Simulation summary

Task: estimate the PBEsol ΔSCF on HSE06 geometries result for an O atom (bonded to 2 Si at 1.64 Å with an angle of 134°; 3.1 Å from the defect's centre; 0.8 Å into the amorphous SiO2 from the Si/SiO2 interface at the channel's upper face) at interstitial H (charge -1; 2.2 Å into the amorphous SiO2 from the Si/SiO2 interface at the channel's upper face) in a stack of HfO2/SiO2 bilayer on (001) silicon (remark: atoms' shifts narrowly missed their lab check; one small model of the interface; includes a wider rearrangement of the stack).
Answer: core-level O 1s binding-energy shift (relative to the mean line inside the amorphous SiO2 on the channel's upper face without the defect) -0.56 eV, initial-state part of the O 1s shift (relative to the mean line inside the amorphous SiO2 on the channel's upper face without the defect) 0.02 eV and final-state (screening) part of the O 1s shift (relative to the mean line inside the amorphous SiO2 on the channel's upper face without the defect) -0.58 eV

Task: estimate the LAK ΔSCF on r2SCAN geometries result for an O atom (of a hydroxyl; neighbours Zn at 1.98 Å (which has 4 O), Zn at 2.00 Å (4 O), Zn at 2.09 Å (4 O); H at 1.022 Å; 1.02 Å from the defect) at interstitial H (charge +1; as a hydroxyl; nearest metals Zn at 2.3 Å, Zn at 2.3 Å, Zn at 2.7 Å, Zn at 2.7 Å and Ga at 2.8 Å) in amorphous In-Ga-Zn oxide (In:Ga:Zn = 2:1:3) (remark: a learned potential made the glass; without the cell's charged background, about 0.2 eV higher per unit of positive charge).
Answer: core-level O 1s binding-energy shift (relative to its element's mean in the defect-free film) 1.01 eV